First-principles data

| Crystal | Space group | Theory | Result |
|---|---|---|---|
| K3TeF | Pm-3m | TASK | hole effective mass (harmonic mean over directions) 0.995 m₀ |
| PtReSe2Te2 | Pm | LAK | computed bandgap 0.00 eV |
| PdAg3 | P-6m2 | DFT-PBEsol | computed bandgap 0.00 eV |
| Re3MoO12 | Im-3m | DFT-PBEsol | ΔEf -1.84 eV atom⁻¹ |